DFT results

CHGNet 0.3.0 (machine-learned potential) gives PtNi3Al4 (#146) (under an applied pressure of 3 GPa) a volume of 12.9 Å³/atom.

rVV10 predicts that WMoTe4 (#51) (uniaxial [001] strain of -1%) has a volume of 26.5 Å³/atom.

PBE+D3 gives BiSb3Te6 (#160) a volume of 33.5 Å³/atom.

PBEsol gives Na4CuPdF8 (P-1) (-0.8% biaxial strain in the (100) plane) a volume of 12.7 Å³/atom.